{"compound": "LaRhSi₂", "space_group": "Cmcm, No. 63", "system": "neutral vacant rhodium site, Rh-rich growth conditions", "method": "r²SCAN", "remark": "ends as Si on Rh's site beside a vacancy of Si", "defect formation energy [eV]": 2.13}
{"compound": "Ti5Si4", "space_group": "P41212", "system": "neutral Si vacancy, site 8b at 0.14 0.79 0.92, Si-rich", "method": "r²SCAN", "defect formation energy [eV]": 3.24}
{"compound": "CsRb2SiF7", "space_group": "P4/mbm", "system": "neutral F vacancy, site 2b at 0 0 0.5, F-rich", "method": "r²SCAN", "defect formation energy [eV]": 6.38}
{"compound": "B₆Co₂₀Mn₃", "space_group": "Fm3̄m, No. 225", "system": "neutral vacant boron site, B-rich growth conditions", "method": "r²SCAN", "defect formation energy [eV]": 1.47}